## BaHgCdBr6 (P312)
r2SCAN+rVV10 results
energy above the convex hull: 73 meV/atom
cohesive energy E$_c$: 2.77 eV atom⁻¹
ρ$_{calc}$: 5.04 g cm⁻³
formation energy per atom including spin-orbit coupling: -1.303 eV atom⁻¹

## Cs3CuCd2F9 (C2/m)
hybrid DFT (HSE06) results
maximum magnitude of the atomic-sphere moment μ(Cu): 0.83 μ_B

## Nb2V5Mo4 (P-1)
DFT (r2SCAN) results
occupation n_4d per Nb atom: 4.4
band center ε_4d − E$_F$ of occupied Nb states: -1.97 eV
occupation n_3d per V atom: 3.9
band center ε_3d − E$_F$ of occupied V states: -1.37 eV
occupation n_4d per Mo atom: 5.3
band center ε_4d − E$_F$ of occupied Mo states: -2.35 eV

## La$_4$GeAsS$_2$ (P2/m, no. 10)
r2SCAN+rVV10 results
imaginary dielectric function ε$_2$ (interband only) at 0.5 eV: 2.1
imaginary dielectric function ε$_2$ (interband only) at 0.75 eV: 1.9
imaginary dielectric function ε$_2$ (interband only) at 1 eV: 4.0
imaginary dielectric function ε$_2$ (interband only) at 1.25 eV: 7.0
imaginary dielectric function ε$_2$ (interband only) at 1.5 eV: 7.5
imaginary dielectric function ε$_2$ (interband only) at 2 eV: 5.8